formula & symmetry & system & method & remark & typical O–O NN distance [angstrom] & typical separation of O from its nearest N neighbour [angstrom] & typical separation of O from its nearest Mo neighbour [angstrom] & typical N–N NN distance [angstrom] & typical separation of N from its nearest Mo neighbour [angstrom] & typical Mo–Mo NN distance [angstrom] \\
\hline
tetragonal molybdenum nitride Mo$_{2}$N & I4$_{1}$/amd & random substitution of nitrogen by oxygen, c = 12.0/100 per lattice site, or 36% relative to N sites only & PBEsol & the perfect host distorts too; even the perfect host changes shape in PBEsol, so it may not keep this structure; a cell changed shape, which a film might not allow & 2.82 & 2.71 & 2.11 & 2.82 & 2.06 & 2.72 \\